DFT results

Calculations on PtOCp adsorbed on Pt(111) with rev-vdW-DF2 (remark: an adsorbate's ring lies on the surface, and has nearly left its metal) yield a nearest-neighbour distance from adsorbate Pt to surface Pt of 2.56 angstrom, a closest C(ads)–Pt(surf) contact of 2.10 angstrom, a closest O(ads)–Pt(surf) contact of 2.00 angstrom, a d_max(C-C) within the adsorbate of 1.50 angstrom, a Pt–C bond length in the adsorbate of 2.08 angstrom and a Pt–O bond length in the adsorbate of 1.93 angstrom.